Within r2SCAN with spin–orbit coupling, TeSe2 [C2] (remark: The undoped crystal's own electrons and holes change the coefficient by 10 μV/K or more up to 10¹⁹ per cm³ at 900 K, and the second set's often at heavier doping and lower temperature too. Those values hang on the gap, and on giving electrons and holes the same relaxation time. r2SCAN usually makes a gap too narrow. HSE06 gives these bands a gap of 1.05 eV) is found to have a Seebeck coefficient S of the undoped material at 600 K of -79 μV K⁻¹ and a Seebeck coefficient S of the undoped material at 900 K of 26 μV K⁻¹.
Within r2SCAN with spin–orbit coupling, Cu2SnSeS2 [Cmc21] (remark: The undoped crystal's own electrons and holes change the coefficient by 10 μV/K or more up to 10¹⁹ per cm³ at 300 K, up to 10²⁰ at 600 K and up to 10²⁰ at 900 K, and the second set's often at heavier doping and lower temperature too. Those values, of which some even have their sign reversed, hang on the gap, and on giving electrons and holes the same relaxation time. r2SCAN usually makes a gap too narrow. HSE06 gives these bands a gap of 0.60 eV) is found to have a Seebeck coefficient along a at zero doping and T = 300 K of -92 μV K⁻¹, a Seebeck coefficient along a at zero doping and T = 600 K of -106 μV K⁻¹, a Seebeck coefficient along a at zero doping and T = 900 K of -151 μV K⁻¹, an intrinsic b-axis thermopower at room temperature of -44 μV K⁻¹, an intrinsic b-axis thermopower at 600 K of -45 μV K⁻¹ and an intrinsic b-axis thermopower at 900 K of -57 μV K⁻¹.